Calculated properties

tetragonal Ag1 Cd1 Cu1 S4 Si1 [I4̄], vanadium atom occupying a Cu lattice site; r2SCAN with HSE06 band edges; (2+/+) charge transition level above the VBM: 0.65 eV; (2+/+) charge transition level below the CBM: 1.46 eV; (+/0) charge transition level above the VBM: 2.09 eV; (+/0) charge transition level below the CBM: 0.03 eV
Ba3In2O6 [I4/mmm], Sn on In's site; DD-RSH-CAM; (+/0) charge transition level above the VBM: 3.09 eV; (+/0) charge transition level below the CBM: 0.01 eV
orthorhombic BaY₂O₄ (barium yttrium oxide) [Pnma], Cl_O center, multiplicity 4, Wyckoff letter c, fractional position 0.38, 0.25, 0.52; r2SCAN with HSE06 band edges; (+/0) charge transition level above the VBM: 4.81 eV; (+/0) charge transition level below the CBM: 0.03 eV
tetragonal Sn₂O(SO₄) (tin(II) oxysulfate) [P4̄2₁c], Oᵢ center; HSE06 hybrid DFT; (0/2-) charge transition level above the VBM: 2.38 eV; (0/2-) charge transition level below the CBM: 2.22 eV
Ag2BeGeS4 [I-4], Sb on Ge's site; HSE06 hybrid DFT; (+/0) charge transition level above the VBM: 1.53 eV; (+/0) charge transition level below the CBM: 1.13 eV; (0/-) charge transition level above the VBM: 1.73 eV; (0/-) charge transition level below the CBM: 0.93 eV
Ni2Sc2O7 [Fd-3m], O vacancy, site 48f at 0.34 0.12 0.12; HSE06 hybrid DFT; (2+/0) charge transition level above the VBM: 0.57 eV; (2+/0) charge transition level below the CBM: 1.44 eV
tetragonal chalcocite (copper(I) sulfide), Cuᵢ center; r2SCAN with HSE06 band edges; (+/0) charge transition level above the VBM: 1.72 eV; (+/0) charge transition level below the CBM: 0.02 eV; (0/-) charge transition level above the VBM: 1.73 eV; (0/-) charge transition level below the CBM: 0.01 eV
hexagonal ordered W₀.₅Mo₀.₅S₂ [P6̄m2], Co_W center; HSE06 hybrid DFT; (0/-) charge transition level above the VBM: 0.81 eV; (0/-) charge transition level below the CBM: 0.56 eV; (-/2-) charge transition level above the VBM: 1.03 eV; (-/2-) charge transition level below the CBM: 0.33 eV